Computed values

With r2SCAN+U, we obtain for NaPuAs2O7 (P1) a Pu spin moment magnitude (with SOC) of 2.39 μ_B.
Calculations on LaCo2SbN (Cmcm) with r2SCAN yield a Co spin moment magnitude (with SOC) of 1.21 μ_B and a N spin moment magnitude (with SOC) of 0.20 μ_B.
Calculations on NaCuCrTe3 (P21/m) with r2SCAN+rVV10 yield a Cr spin moment magnitude (with SOC) of 3.08 μ_B and a spin contribution to the total magnetic moment with SOC of 2.72 μB per formula unit.
With r2SCAN, we obtain for AmPd2 (Fd-3m) an Am spin moment magnitude (with SOC) of 6.31 μ_B and a spin contribution to the total magnetic moment with SOC of 6.75 μB per formula unit.
Calculations on TiTaCo (Fddd) with r2SCAN yield a Ti spin moment magnitude (with SOC) of 0.36 μ_B and a spin contribution to the total magnetic moment with SOC of 0.35 μB per formula unit.
Calculations on Ba2MnPoO6 (Fm-3m) with r2SCAN+U yield a Mn spin moment magnitude (with SOC) of 2.86 μ_B.
With r2SCAN+U, we obtain for NiSnF6 (C2/m) a Ni spin moment magnitude (with SOC) of 1.76 μ_B.
Calculations on Cs2CaPuI6 (Fm-3m) with r2SCAN+U yield a Pu spin moment magnitude (with SOC) of 5.50 μ_B and a spin contribution to the total magnetic moment with SOC of 5.88 μB per formula unit.